According to HSE06, tetragonal AuCd2InS4 (space group I-42m) has a computed band gap of 1.1 eV.

At the HSE06 level, cristobalite-type GeO2 (space group P41212) (+1% equibiaxial strain in (110)) shows a computed band gap of 5.5 eV. Experimentally, unstrained GeO2 (rutile, P42/mnm) has a band gap of 4.68 eV.